When Ba2Ca2Cd2AsPBi2 (Cm) is calculated with TM (remark: doubtful: it includes the strain energy of another functional's geometry), the energy of mixing from BaCaCdAsBi and BaCaCdPBi in the Cmc21 structure is 0.631 meV/atom.